Compound; Case; Method; Remark; Binding energy (positive if bound) relative to 2 separate atoms of interstitial H 8.6 Å into the Si0.25Ge0.75 (Fermi level at the VBM of Si0.25Ge0.75) [eV]; Binding energy (positive if bound) relative to 2 separate atoms of interstitial H 8.6 Å into the Si0.25Ge0.75 (Fermi level at mid-gap of Si0.25Ge0.75) [eV]; Binding energy (positive if bound) relative to 2 separate atoms of interstitial H 8.6 Å into the Si0.25Ge0.75 (Fermi level at the CBM of Si0.25Ge0.75) [eV]
regular Si-Si bond with added 2 H near the interface of SiO2 on relaxed Si0.25Ge0.75(001); 0.7 Å from interface 2 on the Si0.25Ge0.75 side; DFT (r2SCAN); "one site in one model; not checked against measurements"; 2.70; 2.90; 2.42